{"formula": "KBeInCl₄", "sg": "No. 11", "xc": "r2SCAN+rVV10", "electron mass (along b) [m_e]": 1.7, "electron mass (along [101]) [m_e]": 2.7, "electron mass (at 21° from a) [m_e]": 8.5}